At the r2SCAN+rVV10 level, PbH3SBr3 in Cm shows a Pb 6s electron count per atom (filled states) of 2.0, a normalized first moment of the occupied Pb 6s projected density of states about the VBM of -6.48 eV, a Pb 6p electron count per atom (filled states) of 1.4, a H 1s electron count per atom (filled states) of 0.6, a normalized first moment of the occupied H 1s projected density of states about the VBM of -6.50 eV and a S 3p electron count per atom (filled states) of 4.0. According to r2SCAN+U, orthorhombic Sr4CoSbO8 in Cmmm has a Co 3d electron count per atom (filled states) of 6.8, a normalized first moment of the occupied Co 3d projected density of states about the VBM of -4.66 eV, a Sb 5s electron count per atom (filled states) of 0.6, a normalized first moment of the occupied Sb 5s projected density of states about the VBM of -8.25 eV, a Sb 5p electron count per atom (filled states) of 1.0 and a normalized first moment of the occupied Sb 5p projected density of states about the VBM of -4.83 eV. At the DFT-r2SCAN level, tetragonal Hf3Ni4Sb2As2 in I-42m shows a Sb 5p electron count per atom (filled states) of 3.7, a normalized first moment of the occupied Sb 5p projected density of states about the VBM of -3.67 eV, an As 4s electron count per atom (filled states) of 1.6, a normalized first moment of the occupied As 4s projected density of states about the VBM of -11.21 eV, an As 4p electron count per atom (filled states) of 3.9 and a normalized first moment of the occupied As 4p projected density of states about the VBM of -3.23 eV. According to DFT-r2SCAN, tetragonal Zr3Au2Zn in P4/mmm has a Zr 4d electron count per atom (filled states) of 3.2, an occupied Zr 4d band center relative to the Fermi level of -2.13 eV, an Au 5d electron count per atom (filled states) of 9.5, an occupied Au 5d band center relative to the Fermi level of -5.27 eV, a Zn 3d electron count per atom (filled states) of 9.9 and an occupied Zn 3d band center relative to the Fermi level of -7.43 eV. At the r2SCAN+rVV10 level, triclinic C16H14CdN6S4 in P-1 shows a H 1s electron count per atom (filled states) of 0.6, a normalized first moment of the occupied H 1s projected density of states about the VBM of -6.34 eV, a S 3p electron count per atom (filled states) of 4.3 and a normalized first moment of the occupied S 3p projected density of states about the VBM of -1.82 eV. According to r2SCAN+rVV10, orthorhombic C14H12InN5O8 in Aea2 has an O 2p electron count per atom (filled states) of 4.7, a normalized first moment of the occupied O 2p projected density of states about the VBM of -2.70 eV, a N 2p electron count per atom (filled states) of 3.3, a normalized first moment of the occupied N 2p projected density of states about the VBM of -4.71 eV, a H 1s electron count per atom (filled states) of 0.6 and a normalized first moment of the occupied H 1s projected density of states about the VBM of -5.51 eV. According to DFT-r2SCAN, cubic CaPdAgIn in F-43m has an In 5p electron count per atom (filled states) of 2.7 and an occupied In 5p band center relative to the Fermi level of -2.33 eV. According to DFT-r2SCAN, monoclinic HfZrTiNiPd3As4 in Pm has a Hf 5d electron count per atom (filled states) of 3.0, an occupied Hf 5d band center relative to the Fermi level of -3.17 eV, a Zr 4d electron count per atom (filled states) of 3.1, an occupied Zr 4d band center relative to the Fermi level of -2.99 eV, a Ti 3d electron count per atom (filled states) of 2.9 and an occupied Ti 3d band center relative to the Fermi level of -2.28 eV. At the DFT-r2SCAN level, CuNbF6 in Fm-3m shows a Cu 3d electron count per atom (filled states) of 9.8, a normalized first moment of the occupied Cu 3d projected density of states about the VBM of -0.45 eV, a Nb 4d electron count per atom (filled states) of 2.2, a normalized first moment of the occupied Nb 4d projected density of states about the VBM of -8.14 eV, a F 2p electron count per atom (filled states) of 5.5 and a normalized first moment of the occupied F 2p projected density of states about the VBM of -6.83 eV. At the DFT-r2SCAN level, monoclinic Cs2KCo(CN)6 in P2_1/c shows a Cs 5p electron count per atom (filled states) of 6.0, a normalized first moment of the occupied Cs 5p projected density of states about the VBM of -6.04 eV, a K 3p electron count per atom (filled states) of 6.0, a normalized first moment of the occupied K 3p projected density of states about the VBM of -10.52 eV, a Co 3d electron count per atom (filled states) of 7.6 and a normalized first moment of the occupied Co 3d projected density of states about the VBM of -1.47 eV. At the DFT-r2SCAN level, VRhZn in P4/nmm shows a V 3d electron count per atom (filled states) of 3.9, an occupied V 3d band center relative to the Fermi level of -2.48 eV, a Rh 4d electron count per atom (filled states) of 8.4, an occupied Rh 4d band center relative to the Fermi level of -3.58 eV, a Zn 3d electron count per atom (filled states) of 10 and an occupied Zn 3d band center relative to the Fermi level of -7.92 eV. According to DFT-r2SCAN, orthorhombic Cd2(SeO3)F2 in Pnma has a Cd 4d electron count per atom (filled states) of 9.9, a normalized first moment of the occupied Cd 4d projected density of states about the VBM of -5.91 eV, a Se 4p electron count per atom (filled states) of 2.1, a normalized first moment of the occupied Se 4p projected density of states about the VBM of -4.48 eV, an O 2p electron count per atom (filled states) of 5.0 and a normalized first moment of the occupied O 2p projected density of states about the VBM of -2.48 eV.